Calculated properties

manganese aluminum (P4/mmm), Hg substituting for Al, on 1 of 16 sublattice sites
functional: hybrid DFT (HSE06)
electronic DOS in a window of about ±0.4 eV centered on the Fermi energy: 0.411 states/eV per atom
spin polarisation near the Fermi level: -44.23 %
M_tot per cell: 54.55 μ_B
max. atomic spin moment ms: 3.645 μ_B

GST-124 (R3m), Ru substituting for Sb (site 2 of 2), on 1 of 8 sublattice sites
functional: r2SCAN+rVV10
remark: doubtful
M_tot per cell: 0.281 μ_B
max. atomic spin moment ms: 0.062 μ_B